DFT results

Calculations on Mn2Mo2O7F2 (space group Imm2) with r2SCAN+U+rVV10 yield a maximum local magnetic moment of 4.16 μ_B, a μ_0M_s of 0.00 T and an energy by which FM order is favored over the best competing order of -7 meV per magnetic atom.
Calculations on the Gd-Ir-Sn compound GdIr4Sn2 (space group #140) with DFT-PBE yield a maximum local magnetic moment of 6.93 μ_B, a μ_0M_s of 0.59 T, a modulus of the electron spin polarization P(E_F) of 1 % and an energy by which FM order is favored over the best competing order of 0.0 meV per magnetic atom.
With r2SCAN+U, we obtain for Co2Mn3F10 (space group C2/m) a maximum local magnetic moment of 4.26 μ_B, a μ_0M_s of 0.56 T and an energy by which FM order is favored over the best competing order of -18 meV per magnetic atom.
With r2SCAN+rVV10, we obtain for the manganese nickel beryllium antimonide Mn5Ni4Be2Sb (space group #123) (remark: the magnetic order is undecided) a maximum local magnetic moment of 3.81 μ_B, a μ_0M_s of 0.00 T, a modulus of the electron spin polarization P(E_F) of 0.0 % and an energy by which FM order is favored over the best competing order of -65 meV per magnetic atom.
Calculations on the scandium cobalt phosphide ScCo4P2 (space group #136) with DFT-r2SCAN yield a maximum local magnetic moment of 1.08 μ_B, a μ_0M_s of 0.00 T, a modulus of the electron spin polarization P(E_F) of 0.0 % and an energy by which FM order is favored over the best competing order of -17 meV per magnetic atom.
With DFT-r2SCAN, we obtain for Ba2Mn2BiAs3 (space group Imm2) a maximum local magnetic moment of 4.02 μ_B, a μ_0M_s of 0.00 T and an energy by which FM order is favored over the best competing order of -402 meV per magnetic atom.
Calculations on the cobalt nickel silicide Co3Ni7Si2 (space group #164) with DFT-r2SCAN yield a maximum local magnetic moment of 1.79 μ_B, a μ_0M_s of 0.00 T, a modulus of the electron spin polarization P(E_F) of 0.0 % and an energy by which FM order is favored over the best competing order of -3 meV per magnetic atom.
Calculations on the manganese nickel silicide Mn15Ni8Si6 (space group #225) with r2SCAN+rVV10 (remark: the magnetic order is undecided) yield a maximum local magnetic moment of 3.92 μ_B, a μ_0M_s of 1.53 T and a modulus of the electron spin polarization P(E_F) of 4 %.
Calculations on MgMnO4H2 (space group #14) with r2SCAN+rVV10 yield a maximum local magnetic moment of 2.53 μ_B, a μ_0M_s of 0.00 T and an energy by which FM order is favored over the best competing order of -3 meV per magnetic atom.
With r2SCAN+U, we obtain for FeVF4 (space group P21/c) a maximum local magnetic moment of 3.46 μ_B, a μ_0M_s of 0.00 T and an energy by which FM order is favored over the best competing order of -14 meV per magnetic atom.
With DFT-PBE, we obtain for the iron hafnium tantalum oxide FeHf2Ta3O13 (space group #8) a maximum local magnetic moment of 3.51 μ_B, a μ_0M_s of 0.00 T and an energy by which FM order is favored over the best competing order of -93 meV per magnetic atom.
Calculations on PbMn2GeO6 (space group R3) with r2SCAN+rVV10 yield a maximum local magnetic moment of 4.02 μ_B, a μ_0M_s of 0.00 T and an energy by which FM order is favored over the best competing order of -16 meV per magnetic atom.
Calculations on Mn3IrH (space group R-3m) with DFT-r2SCAN yield a maximum local magnetic moment of 3.22 μ_B, a μ_0M_s of 0.00 T, a modulus of the electron spin polarization P(E_F) of 0.0 % and an energy by which FM order is favored over the best competing order of -320 meV per magnetic atom.
With DFT-r2SCAN, we obtain for the cobalt rhodium nitride Co3RhN (space group #221) a maximum local magnetic moment of 1.79 μ_B, a μ_0M_s of 1.44 T and a modulus of the electron spin polarization P(E_F) of 85 %.
Calculations on V2FeB6 (space group R-3m) with DFT-r2SCAN yield a maximum local magnetic moment of 1.98 μ_B, a μ_0M_s of 0.00 T, a modulus of the electron spin polarization P(E_F) of 0.0 % and an energy by which FM order is favored over the best competing order of -41 meV per magnetic atom.
With r2SCAN+U, we obtain for Fe4SiO9PF (space group #119) a maximum local magnetic moment of 3.74 μ_B, a μ_0M_s of 0.00 T and an energy by which FM order is favored over the best competing order of -48 meV per magnetic atom.